First-principles data

With LDA (VWN), we obtain for MoNb2TaS8 (space group P-6m2) an electronic density of states near the Fermi level (within about 0.4 eV) of 0.537 states/eV per atom.
Calculations on Fe3Co3Ni2 (space group P4mm) with MACE-MPA-0 (machine-learned potential) yield a GH of 74.02 GPa, an E_VRH of 196.9 GPa, a C11 of 232.4 GPa, a C12 of 179.0 GPa, a C13 of 171.5 GPa and a C33 of 231.8 GPa.
Calculations on Rh5Cu4 (space group I4/mmm) with r²SCAN yield an electronic density of states near the Fermi level (within about 0.2 eV) of 1.458 states/eV per atom.
With r²SCAN, we obtain for Al2ScIn2N5 (space group I-4m2) (same cell size and shape as In2GaAl2N5) a direction-averaged hole mass mh (harmonic mean) of 0.872 m₀.